Simulation summary

Li9Mg2CoO3 in P-3m1, No. 164; vdW-DF2 (remark: doubtful: it includes the strain energy of another functional's geometry); mixing energy relative to Li3MgO and Li3CoO in the Pm-3m structure: -14.27 meV/atom